Simulation summary

Calculations on an ordered monolayer of the sulfonic acid C18H38O3S (R-SO3H → RSO3* + H*, R = octadecyl, H* on a surface anion) on bare tetragonal SrTiO3(001), SrO-ended (2.2 molecules per nm², 2 per cell) with rev-vdW-DF2 yield a number of gauche torsions along the tails, Ng of 0 per cell, an avg. no. of bonds to substrate of 4 per molecule and an average O–Sr bond length (molecule–surface) of 2.74 Å.

Calculations on an ordered monolayer of the phosphonic acid C8H19O3P (R-PO(OH)2 → RPO3H* + H*, R = octyl, H* on a surface anion) on bare monoclinic ZrO2(001) (2.48 molecules per nm², 2 per cell) with rev-vdW-DF2 (remark: protons moved, so the layer isn't quite the equation's product; includes a rearrangement of the surface) yield a number of gauche torsions along the tails, Ng of 0 per cell, an avg. no. of bonds to substrate of 4 per molecule and an average O–Zr bond length (molecule–surface) of 2.27 Å.